Simulation summary

* ordered W0.5Mo0.5SSe [R3m], 3 GPa: PBE+D3(BJ) lattice constant a 3.193 Å, lattice constant c 35.95 Å, density 7.879 g/cm³, mean distance to the nearest neighbour 2.438 Å, shortest distance from Se to its first shell of neighbours 2.514 Å, longest distance from Se to its first shell of neighbours 2.520 Å
* ordered Cd0.5Hg0.5Se0.5Te0.5 [R3m], 2 GPa: GGA-PBE lattice constant a 4.481 Å, lattice constant c 21.91 Å, density 6.795 g/cm³, mean distance to the nearest neighbour 2.707 Å, shortest distance from Se to its first shell of neighbours 2.671 Å, longest distance from Se to its first shell of neighbours 2.693 Å
* Mo2 P5 Re2 Ta1 [Amm2], 7.5 GPa: GGA-PBE lattice constant a 3.164 Å, lattice constant b 3.224 Å, lattice constant c 27.91 Å, density 10.50 g/cm³, mean distance to the nearest neighbour 2.436 Å, shortest distance from Ta to its first shell of neighbours 2.469 Å
* Cd3 Mg1 Mn1 O6 [R-3c]: PBE+U lattice constant a 9.615 Å, lattice constant c 10.60 Å